Bi2Sb2Se3Te3, neutral Bi-on-Te antisite (Bi_Te) (3-fold site) in a sheet, cell size N_atoms = 20 by LDA (remark: doubtful: the moment doesn't fit the electron count, so bands are partly filled on this k-mesh) -> total spin magnetic moment of the cell 0.846 μB, max. atomic spin moment m_s 0.241 μB
Ni2SiO4 in Fd-3m, Ga substituting for Ni, 1 in 16 by r²SCAN+rVV10 -> total spin magnetic moment of the cell 29 μB, max. atomic spin moment m_s 1.653 μB
Zn4MgO5 in R3m, rhombohedral, N on the O site (N_O) (site 4 of 5), doped with 20% nitrogen by DD-RSH-CAM (remark: doubtful) -> total spin magnetic moment of the cell 0.360 μB, max. atomic spin moment m_s 0.275 μB
Ge2SiN4 in I-42d, tetragonal, Al on the Ge site (Al_Ge), doped with 25% aluminum by r²SCAN+D3(BJ) -> total spin magnetic moment of the cell 1 μB, max. atomic spin moment m_s 0.060 μB
Na2MnSiSe4 in P-4, neutral Mn vacancy (site 2 of 2), 32-atom cell by r²SCAN -> total spin magnetic moment of the cell 5 μB, max. atomic spin moment m_s 4.473 μB
AgNCO in P21/m, monoclinic, As on the Ag site (As_Ag), 1 of 8 replaced by r²SCAN -> total spin magnetic moment of the cell 2 μB, max. atomic spin moment m_s 0.612 μB
InAl3P3As in Cm, neutral In vacancy, 48-atom cell by OFR2 (remark: doubtful: the moment doesn't fit the electron count, so bands are partly filled on this k-mesh) -> total spin magnetic moment of the cell 2 μB, max. atomic spin moment m_s 0.306 μB
MnCa2O3 in P-3m1, trigonal, Bi on the Mn site (Bi_Mn), 1 of 4 replaced by TPSS (remark: doubtful: the run may have ended in a false, metastable or unconverged electronic or spin state) -> total spin magnetic moment of the cell 4 μB, max. atomic spin moment m_s 1.045 μB
Fe4TaHf in F-43m, cubic, Zn on the Fe site (Zn_Fe), 1 of 16 replaced by r²SCAN (remark: doubtful) -> total spin magnetic moment of the cell 26.16 μB
MnIn2GeO6 in R3, Sb substituting for Mn, 1 in 4 by r²SCAN+rVV10 (remark: doubtful: the moment doesn't fit the electron count, so bands are partly filled on this k-mesh) -> total spin magnetic moment of the cell 15.01 μB, max. atomic spin moment m_s 4.285 μB
IrCdRbCl6 in P312, trigonal, neutral F interstitial (F_i), cell size N_atoms = 27 by r²SCAN -> total spin magnetic moment of the cell 1 μB, max. atomic spin moment m_s 0.246 μB
zircon-type ZrSiO4, Cr on the Si site (Cr_Si), 1 of 8 replaced by BLYP -> total spin magnetic moment of the cell 2 μB, max. atomic spin moment m_s 1.636 μB
VBa2N3 in Cmcm, orthorhombic, neutral vanadium vacancy defect (Va_V), cell size N_atoms = 36 by r²SCAN+rVV10 -> total spin magnetic moment of the cell 5 μB, max. atomic spin moment m_s 0.974 μB
AlPtMnTi in F-43m, cubic, Ir on the Pt site (Ir_Pt), 1 of 8 replaced by GGA-PBEsol (remark: doubtful: the moment doesn't fit the electron count, so bands are partly filled on this k-mesh) -> total spin magnetic moment of the cell 0.778 μB, max. atomic spin moment m_s 0.163 μB
MoO2Cl2, F on the O site (F_O) (site 2 of 2) in a sheet, 1 of 8 replaced by N12 -> total spin magnetic moment of the cell 1 μB, max. atomic spin moment m_s 0.366 μB
Ba2CN2Br2 in C2/m, monoclinic, neutral native Br interstitial (Br_i), cell size N_atoms = 28 by rMGGAC -> total spin magnetic moment of the cell 1 μB, max. atomic spin moment m_s 0.153 μB